Within r2SCAN on r2SCAN+rVV10 geometries, an unsupported (101) thin film of I41/amd anatase TiO2 with a thickness of 4 metal-atom layers (2×1 slab, +2 O (as peroxide) per surface per 39 Å² cell) (remark: not checked against measurements; these methods wrongly put other TiO2 phases below rutile) is found to have an energy relative to the bulk rutile (P42/mnm) phase and free O2 at 0 K of 347.2 meV per cation and an energy of the crystal that it was cut from relative to the bulk rutile (P42/mnm) phase of -42.5 meV per cation.